- Ni<sub>3</sub>Zn<sub>2</sub>O<sub>8</sub> (#186): DFT (PBE) theoretical E<sub>LUMO</sub> − E<sub>HOMO</sub> 0.150 eV
- ordered AlP<sub>0.5</sub>As<sub>0.5</sub> (#160), neutral aluminum vacancy (next to 1 As and 3 P), under +1.2% of biaxial strain in the (0001) plane ({111} on the underlying cubic axes), 52-atom cell: DFT (PBEsol) (remark: doubtful) theoretical E<sub>LUMO</sub> − E<sub>HOMO</sub> 0.000 eV
- stannite Cu2ZnGeS4 (I-42m): DFT (PBE) electron effective mass m* 0.12 m_e
- bcc Mo(001), 7.8 Å film: DFT (PBEsol) E<sub>vac</sub> − E<sub>F</sub> 4.1 eV [measured: work function 4.53 eV (bcc, single crystal, (001) face)]
- Mg<sub>3</sub>Cd<sub>3</sub>SeTe<sub>5</sub> (#156), indium at the cadmium position (site 2 of 3), 11.1% In: PBEsol+D3(BJ) (remark: doubtful) net magnetic moment of the simulation cell (spin only) 0.332 μ_B, largest atomic spin magnetic moment 0.049 μ_B
- WSSe (#164), two-dimensional (2D) nanosheet, 1 layer: r2SCAN+rVV10 (remark: doubtful) VBM depth below vacuum 5.3 eV
- Sc2TiSiO7 (Cm), (010) surface, 8.7 Å film: PW91 VBM depth below vacuum 6.2 eV
- Li2VO2 (C2/m), neutral V vacancy, 30-atom cell: DFT (PBEsol) mean outward displacement of first-shell atoms from the defect site 0.062 angstrom, maximum atomic displacement in the host lattice 1.407 angstrom
- WGeSi (I4mm), (100) surface, 8.1 Å film: PET-OMAD-S (machine-learned potential) surface energy 2.4 J/m²
- NaFeF<sub>3</sub> (#63), neutral interstitial hydrogen, 30-atom cell: DFT (PBE) maximum atomic displacement in the host lattice 0.510 angstrom
- ordered Al<sub>0.75</sub>In<sub>0.25</sub>Sb (#221): RPBE (remark: doubtful: it includes the strain energy of another functional's geometry) heat of formation 0.1 eV per atom
- ordered PtGe<sub>0.5</sub>Si<sub>0.5</sub> (#11): DFT (PBE) lattice parameter along the a axis 5.736 angstrom, length of lattice vector b 3.682 angstrom, lattice constant c 6.120 angstrom, mass density 12.61 g/cm3, nearest-neighbor distance averaged over all atoms 2.463 angstrom, angle between the a and c axes of the conventional cell 90.29 °
- B20 CoSi (#198), gallium at the silicon position, 1 in 16: PET-OMat-S+D3(BJ) (machine-learned potential) substitutional energy 0.8 eV
- CdHg4Te5 (I-4m2), (100) surface, 7.1 Å film: PBEsol+D3 electron affinity (EA) 3.8 eV
- Ta<sub>5</sub>V (#10): r2SCAN meta-GGA theoretical energy band gap 0.0 eV
- Cd3AlGaSnO8 (Cm): DFT (PBE) mean nearest-neighbour (NN) distance of gallium for a coordination number of 5 1.982 angstrom, mean nearest-neighbour (NN) distance of aluminum for a coordination number of 5 1.921 angstrom
- InAlO<sub>3</sub> (#161), neutral indium vacancy, 40-atom cell: DFT (PBE) net magnetic moment of the simulation cell (spin only) 3 μ_B, largest atomic spin magnetic moment 0.416 μ_B
- InGaAsSb(11-20) (#160), 4.4 Å film: DFT-LDA VBM depth below vacuum 5.2 eV
- TaAl<sub>3</sub>, slab model of the (100) surface, about 8 Å thick, with Ga for the outermost Al: DFT (PBEsol) E<sub>vac</sub> − E<sub>F</sub> 4.3 eV
- cubic SrTiO3 (Pm-3m): DFT (PBE) theoretical energy band gap 1.8 eV [measured: band gap 3.25 eV (perovskite, indirect)]
- MgCd<sub>2</sub>ZnTe<sub>4</sub> (#38), bismuth at the tellurium position (next to 2 Cd, 1 Mg and 1 Zn), 1 in 16: DFT (PBEsol) (remark: doubtful) net magnetic moment of the simulation cell (spin only) 0.250 μ_B, largest atomic spin magnetic moment 0.045 μ_B
- Al5GaP6 (P31m): PET-OMat-S (machine-learned potential) average volume per atom 21 Å^3/atom
- ZnSnAsP(010) (#9), 4.1 Å film: WC (remark: doubtful: it includes the strain energy of another functional's geometry) surface energy 0.6 J/m²
- In2AlAs2Sb (Imm2), (100) surface, 6.5 Å film: PBE+D3 electron affinity (EA) 4.5 eV